At the HISS level, NbFe4Au [F-43m] shows an atomic volume of 14.2 Å³ per atom.
According to SevenNet-0 (machine-learned potential), Cu2ZnPbS4 [I-42m] has an E_f of -0.36 eV/atom.
At the GAM level, In2Ni4YLa [#187] shows a calculated bandgap energy of 0.00 eV.
According to optPBE-vdW, AlAg3 [#65] (remark: without LO-TO splitting) has a highest optical phonon frequency at Γ of 195 cm-1.
According to HSEsol, SnPd2Y [#225] (at a pressure of 7.5 GPa) has a DOS within ~0.2 eV of E_F of 0.391 states/eV per atom and an average Fermi velocity of 6.220 10⁵ m/s.
At the PBEsol level, AlInCu2O4 [#12] shows an atomic volume of 11.8 Å³ per atom.
According to r2SCAN, Pb2BiInS5 [Cmc21] has a calculated lowest direct bandgap of 1.965 eV.
At the HSE06 level, Pt5Ta [#12] (+1.5% (001) biaxial strain) shows an atomic volume of 15.6 Å³ per atom.
According to optPBE-vdW, NbTaP2 [#25] ((010) plane strained biaxially by +1.5%, remaining dimensions unchanged) has a DOS within ~0.2 eV of E_F of 0.123 states/eV per atom, a strain energy per atom of 9.005 meV/atom and an average of the two in-plane principal stresses (tension taken as positive) of 5.951 GPa.
According to r2SCAN, Ba2Mg3Ge [R-3m] (remark: without LO-TO splitting) has a highest optical phonon frequency at Γ of 267 cm-1.
According to LDA, Zr5TiN6 [#123] has an atomic volume of 11.3 Å³ per atom.
According to LDA, Al2YCNO [#166] has an E_f of -1.78 eV/atom.
According to PBEsol, Al2PtNi [#123] ([001] axis strained uniaxially by +1.6%) has a DOS within ~0.2 eV of E_F of 0.433 states/eV per atom and an average Fermi velocity of 6.332 10⁵ m/s.
According to PET-OMat-S (machine-learned potential), Sc3InO [Pm-3m] has a frequency of the lowest Γ-point optical mode (negative values denote imaginary frequencies) of 145.4 cm-1.
According to rVV10, PdAuTiMg [#216] has a frequency of the lowest Γ-point optical mode (negative values denote imaginary frequencies) of 74.80 cm-1.
According to HSE06+D3(BJ), InAl3O4Cl4 [#42] has an E_f of -2.27 eV/atom.
According to PBEsol, InAl4Sb3As2 [I-4m2] has a bulk modulus of 57 GPa.
According to r2SCAN+D3(BJ)-ATM, Cs3Li3Bi2 [R-3m] has a frequency of the lowest Γ-point optical mode (negative values denote imaginary frequencies) of 31.77 cm-1, an average high-frequency dielectric constant of 5.932 and a long-wavelength refractive index n_∞ averaged over polarisation directions of 2.436.
At the LDA level, ZnHf2La [#123] shows a DOS within ~0.2 eV of E_F of 0.769 states/eV per atom and an average Fermi velocity of 3.167 10⁵ m/s.
At the HSE06 level, ZnCs2F5 [#123] (+1% (001) biaxial strain) shows a strain energy per atom of 0.517 meV/atom and an average of the two in-plane principal stresses (tension taken as positive) of 0.310 GPa.
According to BEEF-vdW, Co2NiSn3 [C2/m] has an E_f of 0.10 eV/atom.
At the vdW-DF-cx level, Ru2ZrSi [#225] ([001] axis strained uniaxially by -3%) shows a calculated bandgap energy of 0.00 eV.
According to PBEsol, Rh2CdO4 [#227] has an E_f of -0.88 eV/atom.
According to PBEsol, Al2Ga5InP8 [#160] has a bulk modulus of 82 GPa.